Calculated properties

Within PBEsol on HSE06 geometries, the point defect Cu_Al in alpha-Al2O3 (charge 0, spin 1, about C3 symmetry, nucleus: Cu with 6 O at 1.93 to 2.00 Å, part of the defect and with the most spin) (remark: not checked against measurements) is found to have an e²Qq/h for ⁶³Cu of -0.61 MHz.